Computed values

Within MACE-MPA-0 (machine-learned potential), Ca at the K position (site 2 of 2) in K2Cu2GeS4 (space group No. 13) (1/8 substitution) is found to have a substitutional energy of -0.53 eV.